Computed values

DFT-r2SCAN gives RhPd₂In₄ (space group I4/mmm, No. 139) a plasma energy of 6.12 eV, a root-mean-square Fermi velocity of 7.36 ×10⁵ m/s, a product of electrical resistivity ρ and carrier mean free path λ of 10.4 ×10⁻¹⁶ Ω m², a lowest Drude plasma frequency of 5.92 eV, a largest principal value of ωp of 6.50 eV and a product of resistivity and electron mean free path along the most favourable axis of 9.79 ×10⁻¹⁶ Ω m². DFT-r2SCAN predicts that Zr₃Co₂RhGa₃ (space group P6̄2m, No. 189) has a log-log slope of magnetic moment versus volume of 2.95 and a K of 147 GPa. DFT-r2SCAN gives Y3Rh9B2As (space group P-3m1) an absorptive part of the interband relative permittivity at 3 eV of 14 and an absorptive part of the interband relative permittivity at 5 eV of 8.2. DFT-r2SCAN predicts that NiAl8 (space group I4/mmm) has a compression modulus of 106 GPa. DFT-r2SCAN gives Tl₂PaSbO₆ (space group Fm3̄m, No. 225) a conduction-band effective mass of 7.80 m_0. r²SCAN+rVV10 gives Ba₈Bi₃SbBr₄ (space group R3̄m, No. 166) a cell volume per atom of 42.1 Å³ per atom. r²SCAN+U predicts that Ca2Co3O8 (space group P63mc) has a heat of formation of -1.65 eV per atom. DFT-HSE06 predicts that LaReCdH6 (space group F-43m) has a calculated bandgap of 2.65 eV. DFT-r2SCAN gives MnNi₃ (space group Cmmm, No. 65) an average Bader charge of Mn of 0.58 e and an average Bader charge of Ni of -0.19 e. DFT-r2SCAN predicts that Sc₆CoIr₅ (space group Cmmm, No. 65) has a Sc 3d orbital occupancy per atom of 1.9, a mean energy of the filled scandium 3d states measured from the Fermi level of -2.70 eV, a Co 3d orbital occupancy per atom of 7.9, a mean energy of the filled cobalt 3d states measured from the Fermi level of -1.84 eV, an Ir 5d orbital occupancy per atom of 8.1 and a mean energy of the filled iridium 5d states measured from the Fermi level of -3.00 eV. r²SCAN+U predicts that K2FeF5 (space group Pnma) has a K 3p orbital occupancy per atom of 6.0, a centroid of the occupied K 3p PDOS (E_VBM = 0) of -10.13 eV, a Fe 3d orbital occupancy per atom of 5.5, a centroid of the occupied Fe 3d PDOS (E_VBM = 0) of -4.92 eV, a F 2p orbital occupancy per atom of 5.7 and a centroid of the occupied F 2p PDOS (E_VBM = 0) of -1.97 eV. DFT-r2SCAN predicts that Mn₂AuN (space group P6₃/mmc, No. 194) has an average Bader charge of Mn of 1.17 e, an average Bader charge of Au of -0.71 e and an average Bader charge of N of -1.62 e. DFT-r2SCAN predicts that MgAlVS₄ (space group Imma, No. 74) has an average Bader volume of Mg of 6.3 Å³, an average Bader volume of Al of 4.7 Å³, an average Bader volume of V of 10.0 Å³ and an average Bader volume of S of 28.1 Å³. DFT-r2SCAN predicts that NaCa2AcO4 (space group I4/mmm) has an energy above hull (E_hull) of 73 meV per atom, an E_coh per atom of 5.45 eV per atom, a crystal density of 5.31 g/cm3 and a DFT+SOC formation energy of -2.936 eV per atom. DFT-r2SCAN gives La₄Bi₂O₉ (space group P1, No. 1) a single-crystal elastic constant C24 of 4.6 GPa, a single-crystal elastic constant C25 of 8.3 GPa, a single-crystal elastic constant C26 of 5.7 GPa, a single-crystal elastic constant C34 of -0.2 GPa, a single-crystal elastic constant C35 of 10.6 GPa and a single-crystal elastic constant C36 of 6.2 GPa. DFT-r2SCAN gives Ba₂SrPd₂ (space group Immm, No. 71) a DOS at EF of 0.51 per eV per atom. DFT-r2SCAN gives YVFe₄ (space group F4̄3m, No. 216) a real part of the dielectric function at 633 nm of -8.3 and an imaginary relative permittivity (2nk) at 633 nm of 28. DFT-r2SCAN predicts that MgAu₁₁ (space group Cmmm, No. 65) has a heat of formation of -0.14 eV per atom. DFT-r2SCAN predicts that LuNiZn₄ (space group P6̄m2, No. 187) has a DOS at EF of 0.45 per eV per atom. DFT-HSE06 gives WH2Br6 (space group C2/c) a maximum magnitude of the atomic-sphere moment μ(W) of 1.27 μ_B. DFT-r2SCAN gives TiFeP (space group P6̄2m, No. 189) a cell volume per atom of 12.5 Å³ per atom. r²SCAN+rVV10 gives La₂SbN (space group P4/nmm, No. 129) an intensity reflection coefficient at 450 nm of 35 %, an intensity reflection coefficient at 550 nm of 35 %, an intensity reflection coefficient at 633 nm of 35 % and an intensity reflection coefficient at 650 nm of 35 %. DFT-r2SCAN gives beta-magnesium arsenide (space group P3̄m1, No. 164) an EFG Vzz (As) of 1.42 ×10²¹ V/m², an As-site field-gradient asymmetry parameter of 0.00, an abs(CQ) for As of 10.6 MHz and a highest nuclear quadrupole resonance frequency of arsenic of 5.32 MHz. DFT-r2SCAN predicts that BaYPt₂P₂ (space group P3̄m1, No. 164) has a single-crystal elastic constant C11 of 201 GPa, a single-crystal elastic constant C12 of 110 GPa, a single-crystal elastic constant C13 of 56.0 GPa, a single-crystal elastic constant C33 of 143 GPa, a single-crystal elastic constant C44 of 39.9 GPa and a single-crystal elastic constant C14 of 6.1 GPa.